First-principles data

Calculations on MoW2TaAs4 [Pmm2] with rev-vdW-DF2 (remark: doubtful: it includes the strain energy of another functional's geometry) yield a ΔHf of 0.0 eV atom⁻¹. Calculations on SnCuCoTi [F-43m] with PET-OMat-S (machine-learned potential) yield a ΔHf of -0.2 eV atom⁻¹. With r2SCAN+rVV10, we obtain for In2TlKCl4 [P2/m] a ΔHf of -1.3 eV atom⁻¹. Calculations on Li2H6S3O [Cm] with rVV10 yield a ΔHf of -0.7 eV atom⁻¹. With MACE-MPA-0 (machine-learned potential), we obtain for CdAl2SeTe3 [P1] a ΔHf of -0.6 eV atom⁻¹. Calculations on MoNbZr2N4 [Pmm2] with DFT (r2SCAN) yield a ΔHf of -1.3 eV atom⁻¹. Calculations on Cs2TlInCl4 [P2/m] with PET-OMat-S (machine-learned potential) yield a ΔHf of -1.6 eV atom⁻¹. With DFT (PBEsol), we obtain for ordered YP0.5Sb0.5 [P4/mmm] a ΔHf of -1.3 eV atom⁻¹. Calculations on CsK4ClI4 [Immm] with MACE-MPA-0 (machine-learned potential) yield a ΔHf of -1.7 eV atom⁻¹. With hybrid DFT (HSE06), we obtain for Ga3B3As4Sb2 [P3m1] (remark: doubtful: it includes the strain energy of another functional's geometry) a ΔHf of 0.1 eV atom⁻¹. With r2SCAN+D3(BJ), we obtain for InGa3Te4I4 [P1] a ΔHf of -0.6 eV atom⁻¹. With DFT (PBEsol), we obtain for HgAu2SiS3Se [Cm] a ΔHf of -0.2 eV atom⁻¹. With hybrid DFT (HSE06), we obtain for Mg4HgO5 [C2/m] (remark: doubtful: it includes the strain energy of another functional's geometry) a ΔHf of -2.2 eV atom⁻¹. With r2SCAN+D4, we obtain for strontium arsenide (Sr3As2) [P-3m1] (remark: doubtful: it includes the strain energy of another functional's geometry) a ΔHf of -1.3 eV atom⁻¹. Experimentally, Sr3As2 (phase not stated) has a formation enthalpy of -147.3 kcal/mol, or -1.278 eV/atom (298 K). Calculations on ordered Ba0.5Sr0.5Pd2Sn2 [P-1] with BEEF-vdW yield a ΔHf of -0.7 eV atom⁻¹. Calculations on AlTlCu2S4 [I-42m] with DFT-LDA (remark: doubtful: it includes the strain energy of another functional's geometry) yield a ΔHf of -0.6 eV atom⁻¹.